Simulation summary

gaseous SiH3N(CH3)2, 10 Pa in 100 Pa of N2 / unimolecular rate theory on ωB97M(2)//PBE0-D3(BJ) (remark: the same calculation in ωB97M-V missed its lab check on main-group rates) / common logarithm of the total one-step unimolecular decomposition rate constant, in s⁻¹, at 100 °C: -23.7 / common logarithm of the total one-step unimolecular decomposition rate constant, in s⁻¹, at 200 °C: -15.8 / common logarithm of the total one-step unimolecular decomposition rate constant, in s⁻¹, at 300 °C: -10.6 / common logarithm of the total one-step unimolecular decomposition rate constant, in s⁻¹, at 400 °C: -7.0 / T(k_tot = 0.01 s⁻¹) for one-step unimolecular decomposition: 600 °C
ZnO:Ca (P63mc, [Ca] = 2.6×10²¹ cm⁻³, 6.25% of Zn sites), periodic dopants in the neutral charge state, lattice vectors of the r2SCAN-relaxed undoped host, spin-orbit effects omitted / HSE06 on r2SCAN geometries (remark: not checked against measurements) / host-core-aligned shift of the valence band maximum (VBM) with doping: -0.016 eV / unfolded spectral weight of the valence band maximum: 90 % / fraction of the valence band edge state on calcium: 0.4 % / dopant-induced CB edge shift (host-core reference): 0.149 eV / retained spectral weight at the conduction band minimum (CBM): 93 % / Ca contribution to the conduction band minimum: 1.1 %
Si–N bond cleavage in the silicon oxynitride cluster model Si(NHSiH3)(OSiH3)(OH)-NHSiH3 by F⁻ in aqueous solution, 3 added explicit waters, c(etchant) = 1 mol/L, along the associative path / LC-ωPBE-D3(BJ)/SMD//B3LYP-D4 (remark: this method missed its lab check; the change with temperature is unreliable; ωB97M-V's Si-N barriers are far below those from measured etch rates) / decadic logarithm of the Eyring–Polanyi rate per bond in s⁻¹ at 80 °C with etchant at 1 mol dm⁻³: 0.1
isolated neutral Cd–La atom pair, lowest electronic state identified / scalar-relativistic r2SCAN / energy of the second-lowest electron configuration found relative to the lowest at r = 1.5 Å: 0.02 eV / energy of the second-lowest electron configuration found relative to the lowest at r = 1.6 Å: 0.14 eV / energy of the second-lowest electron configuration found relative to the lowest at r = 1.8 Å: 0.03 eV / energy of the second-lowest electron configuration found relative to the lowest at r = 2 Å: 0.11 eV / energy of the second-lowest electron configuration found relative to the lowest at r = 2.2 Å: 0.21 eV / energy of the second-lowest electron configuration found relative to the lowest at r = 2.4 Å: 0.29 eV
alpha-Al2O3 (space group R-3c, No. 167), Zn_Al center, charge +1, spin 1, about C3 symmetry, nucleus: Al with 6 O at 1.84 to 1.98 Å, 1.9 Å from the atom with the most spin, mean of 3 alike / DD-PBE0 on HSE06 geometries (remark: the sign means little, as η is near 1) / e²qQ/h of ²⁷Al: -2.47 MHz
AlN (wurtzite, P6_3mc), (0001) film, +2% epitaxial strain / r2SCAN+rVV10 / mean BEC of Al perpendicular to c: 2.54 e / Z*_33(Al), mean, with axis 3 along c: 2.71 e / mean BEC of N perpendicular to c: -2.54 e / Z*_33(N), mean, with axis 3 along c: -2.71 e
Co(0001) (clean surface), surface Co atom (bonded to H and 9 Co; level with the adsorbate-free surface's top heavy atom; one of 3 alike) beside reacted SiH2I2 (split into SiH (on Co), H (on Co) and 2 × I (on Co)), adsorbed at an areal density of 1.19/nm² / RPBE ΔSCF on r2SCAN+rVV10 geometries (remark: its lab check passed, but had no case like this; other products may be lower; about the mean of a spin-split line) / Co 2p3/2 binding energy shift relative to the substrate peak: -0.16 eV
solid Mo(C15H22)(CO)3 (C15H22 has SMILES Cc1ccc2c(c1)C(C)(C)CCCC2C), molecular crystal, space group P212121, 4 formula units per primitive cell, hypothetical packing copied from the Cr analogue / r2SCAN-D4//rev-vdW-DF2 (remark: the same calculation in rev-vdW-DF2 missed its lab check on differences between like compounds) / E_sub (no ZPE or thermal corrections): 118.1 kJ/mol / ΔH_subl at 298 K (est., static energy less 2RT): 113.2 kJ/mol / van der Waals (D4) contribution to the static-lattice sublimation energy: 69.7 kJ/mol